tetragonal Hf-Zr-Hg-In compound HfZrHgIn in I4/mmm, tetragonal, at p = 15 GPa
functional: DFT-HSE06
lowest Γ-point phonon frequency excluding acoustic modes (imaginary reported as negative): 93.96 cm⁻¹

CdI2-type HfSe2, under uniaxial strain of +1.6% in the [1-100] direction, other dimensions fixed
functional: r2SCAN+D3(BJ)
lowest Γ-point phonon frequency excluding acoustic modes (imaginary reported as negative): 102.1 cm⁻¹